First-principles data

In_i in a-SiCN:H ([H] = 21 at.%), q = +3 e, Fermi level in mid-gap, arithmetic mean over the global-minimum sites of the cells by r²SCAN (remark: not checked against measurements; the glass is a bond-switching model; the guest binds to a flaw of the glass in some cells; the glass settled further in some cells) => solution energy (against bulk In) 3.97 eV, solution energy (against a free In atom) 1.57 eV
amorphous Ga-Zn oxide (Ga:Zn = 1:5), O atom (bonded to 4 Zn; 3.25 Å from the defect) at an O vacancy holding one H (charge -1; as H on metal; the missing O was bonded to 4 Zn; nearest metals Zn at 1.9 Å, Zn at 2.0 Å, Zn at 2.1 Å, Zn at 2.2 Å and Zn at 3.4 Å) by HSE06 on r²SCAN geometries (remark: such values missed their lab check; a learned potential made the glass; it may ionize in a larger cell; metals trap two of the electrons, and in HSE06 such forms are almost never as stable as charge +1) => quadrupole coupling C_Q of ¹⁷O -1.17 MHz
Al₂O₃ on SiO₂ (both amorphous), Al atom (bonded to 4 O at 1.75 to 1.94 Å and 1 Al at 2.67 Å; 2.7 Å from the defect's centre; 5.3 Å into the amorphous Al2O3 from the interface) at an O vacancy (charge -2; 5.2 Å into the amorphous Al2O3 from the interface) in a stack by HSE06 ΔSCF (remark: atoms' shifts narrowly missed their lab check; one small model of the interface; the frozen core made Al's shifts 12% off in test molecules) => core-level Al 2p binding-energy shift (relative to the same atom without the defect) -2.16 eV
zinc-blende AlAs (F-43m), Ta on Al's site, neutral, 2 unpaired electrons by HSE06 (partly with r²SCAN force constants) + T-matrix (remark: not checked against measurements; leaves out scattering by the defect's spin or reorientation) => lowest resonant phonon-scattering frequency (sharp or broad, from the scattering phase shifts) 1.8 THz